| Compound | Space group | Case | Functional | Result |
|---|---|---|---|---|
| rubidium nickel fluoride (Rb2NiF6) | Fm-3m, #225 | - | PBEsol | calculated direct band gap 1.813 eV |
| V | Im-3m | +0.75% biaxial strain in the (110) plane | PBEsol | electron mean free path λ (300 K) 1.598 nm |